Calculated properties

According to r2SCAN+U, NiCu2F8 (space group P21/c) has a Curie temperature (Tc) of 5.6 K, a molecular-field ordering temperature of 8.6 K, a θCW of 8.6 K, a spin wave (SW) bandwidth WSW of 4.4 meV, a magnon stiffness constant D of 6.3 meV Å² and an exchange stiffness constant Aex of 0.04 pJ/m.
According to r2SCAN meta-GGA, Au2PtRh (space group P4mm) has a modulus of elasticity in shear of 50.2 GPa, a Young's modulus of 138 GPa, a Poisson coefficient of 0.38, a density of 17.9 g/cm^3, a bulk modulus (K) of 192 GPa and an A^U of 0.46.
At the r2SCAN meta-GGA level, BiAu6Pd2 (space group C2/m) shows a 4d orbital population per Pd atom (occupied states) of 9.4, a band center ε_4d − EF of occupied Pd states of -2.40 eV, a 5d orbital population per Au atom (occupied states) of 9.7, a band center ε_5d − EF of occupied Au states of -4.26 eV, a 6s orbital population per Bi atom (occupied states) of 1.9 and a band center ε_6s − EF of occupied Bi states of -11.06 eV.
According to r2SCAN+rVV10, Tl2NpCl4F2 (space group C2/m) has a 5f orbital population per Np atom (occupied states) of 3.8, a centre of gravity of the occupied Np 5f states with respect to the top of the valence band of -0.74 eV, a 3p orbital population per Cl atom (occupied states) of 5.3, a centre of gravity of the occupied Cl 3p states with respect to the top of the valence band of -2.39 eV, a 2p orbital population per F atom (occupied states) of 5.4 and a centre of gravity of the occupied F 2p states with respect to the top of the valence band of -4.34 eV.
According to r2SCAN+U, MoSc2MgO6 (space group P1) has a magnetic moment per atom of 0.0 μB/atom.
According to r2SCAN+rVV10, Pr6Cs4C2I13 (space group I41/amd) has a ⟨V_Bader⟩(Cs) of 44.3 Å3, a ⟨V_Bader⟩(Pr) of 22.6 Å3, a ⟨V_Bader⟩(C) of 15.9 Å3 and a ⟨V_Bader⟩(I) of 51.7 Å3.
According to HSE06 hybrid DFT, Yb(HF)(BF4)2F (space group P21/m) has a calculated Eg of 5.8 eV.
At the r2SCAN meta-GGA level, GaAu6Cu (space group I4/mmm) shows an EFG tensor eigenvalue Vzz for Cu of -1.85 ×10²¹ V/m², a Cu quadrupolar asymmetry parameter ηQ of 0.00, a Cu quadrupolar coupling magnitude of 9.85 MHz, a highest NQR transition frequency for Cu of 4.93 MHz, an EFG tensor eigenvalue Vzz for Ga of -0.70 ×10²¹ V/m² and a Ga quadrupolar asymmetry parameter ηQ of 0.00.
At the r2SCAN meta-GGA level, anti-B-sesquioxide-type trimagnesium dinitride shows an electron effective mass at 2° from the a axis of 0.19 m0, an electron m* at 2° relative to the a–b plane normal of 0.22 m0 and an electron effective mass along [010] of 0.23 m0.
According to r2SCAN meta-GGA, MgHfAs2 (space group R-3m) has an imaginary part of the interband dielectric function at 3 eV of 6.0 and an imaginary part of the interband dielectric function at 5 eV of 14.
According to HSE06 hybrid DFT, UCs2OI5 (space group I4mm) has a calculated min. direct gap of 2.77 eV.
At the r2SCAN meta-GGA level, Bi2Pt3Te2 (space group C2/m) shows a volume of 24 Å^3/atom.